Crystal & Symmetry & Case & Method & Remark & Result \\
\hline
Sr2CuO3 & Immm & - & HSE & - & DOS near EF (about ±0.4 eV) 0.089 states/eV per atom \\
NbVC2 & Pmmn & 2 + 2 superlattice & r²SCAN & - & DOS near EF (about ±0.4 eV) 0.468 states/eV per atom \\
NbWFe2Co8 & P-4m2 & 1 + 1 superlattice & LDA (VWN) & - & DOS near EF (about ±0.4 eV) 1.346 states/eV per atom; spin polarization P close to the Fermi level -47.50 %; maximum atom-resolved spin moment 2.459 μB \\
WNbS4 & P-6m2 & - & rev-vdW-DF2 & - & DOS near EF (about ±0.4 eV) 0.385 states/eV per atom \\
OsRuAl4 & Pmc21 & 1 + 1 superlattice & HSE & - & DOS near EF (about ±0.4 eV) 0.300 states/eV per atom \\
ordered Ta0.5Nb0.5 & R-3m & - & r2SCAN-L & doubtful: it includes the strain energy of another functional's geometry & formation energy per atom 0.1 eV atom⁻¹ \\
Sr2Mg4CuAu & C2/m & 2 + 2 superlattice & vdW-DF-cx & - & computed electronic band gap 0.0 eV \\
Pt2AuIn & I4/mmm & - & r²SCAN & - & formation energy per atom -0.3 eV atom⁻¹ \\